Computed values

AgNiO2, (100) film, about 10 Å thick (on the ordered crystal's own axes), with Se for the outermost O / DFT-r2SCAN / DOS within ~0.2 eV of E_F 0.124 states/eV per atom / spin polarization P close to the Fermi level 38.51 % / maximum site-projected spin moment 1.355 Bohr magnetons
CsCl-type LaAg [Pm-3m] / r²SCAN+SOC / DOS within ~0.2 eV of E_F 0.866 states/eV per atom / mean magnitude of the group velocity on the Fermi surface 5.180 10⁵ m/s
SrCaNiZn [R3m, #160], (11-20) surface, 4.2 Å film / HISS / DOS within ~0.2 eV of E_F 0.369 states/eV per atom
Mg3Y3AuCu2 [P-62m], (10-10) surface, 6.4 Å film / DFT-PBEsol / DOS within ~0.2 eV of E_F 1.056 states/eV per atom
AgCu3 [Imma, #74], (110) surface, 7.9 Å film / DFT-PBEsol / DOS within ~0.2 eV of E_F 0.351 states/eV per atom
Ru2Co2NiAl5 [R-3m, #166] / DFT-r2SCAN / DOS within ~0.2 eV of E_F 0.188 states/eV per atom / G_VRH 131.3 GPa / VRH Young's modulus 324.3 GPa / second-order elastic constant C11 382.7 GPa / second-order elastic constant C12 116.9 GPa / second-order elastic constant C13 109.4 GPa
Ag2Al7 [P-31m, #162] / optB88-vdW (remark: doubtful) / DOS within ~0.2 eV of E_F 0.309 states/eV per atom
FePd2Au [P4/mmm], (110) surface, 3.9 Å film / HSE12s / DOS within ~0.2 eV of E_F 0.353 states/eV per atom / spin polarization P close to the Fermi level -11.52 % / maximum site-projected spin moment 3.614 Bohr magnetons
EuRh2Ge2 [I4/mmm, #139], (100) surface, 8.2 Å film / DFT-PBEsol / DOS within ~0.2 eV of E_F 1.261 states/eV per atom / spin polarization P close to the Fermi level 67.58 % / maximum site-projected spin moment 6.842 Bohr magnetons
HfZrCoAs, (100) surface slab, about 10 Å thick (on the ordered crystal's own axes) / DFT-HSE06 / DOS within ~0.2 eV of E_F 0.517 states/eV per atom
AgCuAu2Sn2 [Cmme, #67], (110) surface, 5.3 Å film / DFT-PBEsol / DOS within ~0.2 eV of E_F 0.384 states/eV per atom
MgAgCu2 [I-4m2, #119] / DFT-PBEsol / DOS within ~0.2 eV of E_F 0.300 states/eV per atom / mean magnitude of the group velocity on the Fermi surface 11.21 10⁵ m/s / G_VRH 30.99 GPa / VRH Young's modulus 84.80 GPa / second-order elastic constant C11 120.0 GPa / second-order elastic constant C12 106.7 GPa